DFT results

Formula; Symmetry; Functional; Formation energy from the elements [eV atom⁻¹]
Ge7Si5C2; R3m; GGA-PBEsol; 0.36
CaMg4Ge3; P4/mmm; MS1; -0.35
TiZrNi; I4mm; RPA@r2SCAN; -0.23
LaSc2In3N6; P3m1; GGA-PBEsol; -0.76
Hf4AlAsN2; P-6m2; HSE; -1.22
EuCa3Zn2; P4mm; PET-OMat-S (machine-learned potential); -0.18
Ga4AlAsBi4; R3m; r²SCAN; -0.06
NaIn2SbTe2; I-4m2; PET-OMAD-S (machine-learned potential); -0.36